SevenNet-0 (machine-learned potential) run on Ag4FCl3 (P4/mmm), (110) in-plane biaxial strain of +1% finished: volume = 21.1 Å^3/atom
LAK run on double perovskite NbYBa2O6, (111) in-plane biaxial strain of -1% (remark: doubtful: the result may have an error that comes from the set-up or the analysis) finished: electron effective mass m* = 0.76 m0
WC run on CuCo7 (C2/m) finished: calculated band gap = 0.00 eV
DFT-PBEsol run on Ni2AgSb (R-3m), pressure: 4.5 GPa finished: volume = 14.2 Å^3/atom
DFT-PBE run on Ti2RuBiO6 (R3) finished: formation energy per atom = -1.88 eV per atom
PBE+SOC run on Sn2GePb (P3m1) finished: volume = 35.6 Å^3/atom
HSE06@PBE run on SrCsBr3 (Cm), in the CsSrI3 lattice (remark: doubtful: the cells may differ in a second way, such as a distortion that only some of them made, so their differences needn't come from the stated change) finished: calculated band gap = 4.98 eV
PET-MAD-S 1.6 (machine-learned potential) run on B2 NiAl (Pm-3m), -1% biaxial strain in the (110) plane finished: ΔE vs. the undeformed cell = 2.474 meV per atom, average in-plane stress (σxx + σyy)/2 (tensile > 0) = -3.432 GPa
PBE+U run on AuCoSnF7 (Cmcm) finished: largest local spin magnetic moment μ_spin = 2.790 Bohr magnetons
revPBE run on Heusler AlFe2V (remark: doubtful) finished: N(E) within ~0.2 eV of EF = 0.088 states/eV per atom
DFT-HSE06 run on CdLi2SiTe4 (I-4), shear strain of +4.5% between the [100] and [001] directions finished: calculated Eg^dir = 2.485 eV
r²SCAN+rVV10 run on SiH4 (Cmcm) (remark: doubtful: it includes the strain energy of another functional's geometry) finished: formation energy per atom = 0.47 eV per atom